Calculated properties

rev-vdW-DF2 gives Si<sub>2</sub>Cl<sub>6</sub> on CoSi(100), Co/Si-terminated, precovered with EtCp at 1.9 nm⁻² (lateral cell area: 1.56 nm²) a q<sub>ads</sub> (Bader) of -0.76 e, a work function change upon adsorption, ΔΦ of 0.65 eV and a highest harmonic wavenumber of the adsorbate of 552 1/cm. r2SCAN+rVV10 gives a gain peak (mostly the O-H stretch of hydrogen-bonded OH bonded to Si) in the infrared difference spectrum (after less before, reacting groups only, field normal to the surface, 20 cm-1 line width) of the step O-SiMe3* + ZrCl4 → O-ZrCl3* + SiMe3Cl (earlier: SiMe3(NMe2) binds at O-H and loses NMe2 as HNMe2) on α-cristobalite SiO<sub>2</sub>(101) slab bearing 4.9 single silanols (≡Si-OH) per square nanometer of surface (A<sub>cell</sub> = 1.6 nm²) (remark: not checked against measurements; the product may have lower forms) an increase in I<sub>IR</sub> per cell, reported as one line of the same peak amplitude of 120 km/mol. RPBE//r2SCAN+rVV10 gives the reaction SbH2* → SbH* + H* (decomposition of an adsorbed fragment; the group's H moves to a surface Ge atom that is bonded to its site, and its Sb atom bonds to a surface Ge atom that is bonded to its site) at neighbouring atoms of two dimers in one row (Ge-SbH2 and Ge-H) on Ge(001)-(2×1) with no spectator adsorbates around the reaction site (lateral cell area of 2.56 nm²) (remark: not checked against measurements; a state with two lone dangling bonds may have a lower, spin-polarized form) a reaction energy ΔE of -0.17 eV. DFT-r2SCAN gives a Ga atom (bonded to 4 O; 2.60 Å from the defect) at interstitial H (charge -1; as a hydroxyl; nearest metals Ga at 2.3 Å, Zn at 2.6 Å, Ga at 2.6 Å, In at 2.8 Å and Zn at 2.9 Å) in amorphous 1:4:1 indium-gallium-zinc oxide (remark: such values missed their lab check; a learned potential made the glass; metals trap two of the electrons, and in HSE06 such forms are almost never as stable as charge +1; includes a lasting rearrangement of the glass) a gallium-71 quadrupolar coupling C_Q of -20.1 MHz and an asymmetry η<sub>Q</sub> of the quadrupole coupling tensor of 0.43. r2SCAN+rVV10 gives a single Hf adatom on W(211) (remark: this method missed its lab check on metal adatoms; the program warned about an electronic state; the slab's magnetism may be an artefact) an adatom adsorption energy, E<sub>ads</sub> = E(slab+atom) − E(slab) − E(atom) of -7.359 eV. ωB97X-D3(BJ) gives the gas-phase formation of WO(PH<sub>2</sub>)Cl<sub>3</sub> and HCl from WOCl<sub>4</sub> and PH<sub>3</sub> by protonolysis a r(W–P) for the bond formed in the first product of 2.48 Å, a W–P Mayer bond order in the first product (new bond) of 1.04, a Hirshfeld partial charge on the W atom of the first product of 0.61 e, a new H–Cl bond length in the second product of 1.28 Å and a BO_Mayer(H–Cl) of the new bond in product 2 of 0.99. DFT-HSE06 predicts that a gallium–nitrogen defect pair (Ga<sub>Al</sub>–N<sub>O</sub>) in alpha-Al<sub>2</sub>O<sub>3</sub> (charge +2, spin 1/2, about C1 symmetry, nucleus: O with 3 Al at 1.87 to 2.06 Å and 1 Ga at 2.01 Å, 2.54 Å from the atom with the most spin) has a principal component of A(¹⁷O) with the smallest absolute value of 1.32 MHz, an intermediate-magnitude principal value of the ¹⁷O hyperfine tensor of 1.67 MHz, a largest-magnitude principal value of the ¹⁷O hyperfine tensor of -24.3 MHz and a core spin-polarisation contribution to A<sub>iso</sub>(¹⁷O) of 6.95 MHz. r2SCAN+rVV10 with HSE06 band edges gives nitrogen in an interstitial position in CdMg<sub>3</sub>Te<sub>4</sub> [P-43m, no. 215] (atomically ordered alloy, each species in equilibrium with its pure elemental phase) (remark: a lower state may be missing; not checked against measurements) a formation energy for E<sub>F</sub> in the middle of the band gap of 2.72 eV and a most stable charge state with the Fermi level at midgap of -1 e. optB88-vdW//rev-vdW-DF2 gives Al(CH3CH(CH2)CH3)(MeCp) adsorbed on Al-terminated D023-ZrAl3(110) (remark: the same calculation in rev-vdW-DF2 missed its lab check; some starts fell apart, so it may be short-lived) an E<sub>f</sub> [reference phases: Al(s), CH<sub>4</sub>(g), H<sub>2</sub>(g)] of 7.33 eV. LAK on r2SCAN geometries gives a Ga atom (bonded to 5 O; 3.56 Å from the defect) at an O vacancy (charge 0; the missing O was bonded to 1 In and 2 Ga; nearest metals Ga at 1.5 Å, In at 1.9 Å, Ga at 2.4 Å, In at 3.2 Å and Ga at 3.6 Å) in amorphous InGaO_x (In/Ga = 1/2) (remark: such values missed their lab check; a learned potential made the glass) a gallium-71 quadrupolar coupling C_Q of -12.4 MHz. HSE06 on r2SCAN+rVV10 geometries gives polar orthorhombic (Pca21) ZrO2 with N on 3.12% of the anion sites and compensating vacancies on 1.56% of the O sites (clamped to the polar phase's (001) plane at -2% biaxial strain, in its own lowest orientation, Zr32O61N2 cell) (remark: not checked against measurements) a calculated bandgap energy (counting any defect levels) of 4.70 eV. rev-vdW-DF2 gives adsorbed CoH(PF<sub>3</sub>)<sub>4</sub> on Si-terminated CoSi<sub>2</sub>(111) carrying 8.1 pre-adsorbed H per nm² (lateral cell area: 1.49 nm²) (remark: the layer has a lower arrangement that the search missed) a max. Co-P bond length (adsorbate) of 2.08 Å, a max. F-P bond length (adsorbate) of 1.58 Å and an adsorbate Co–H bond length of 1.51 Å.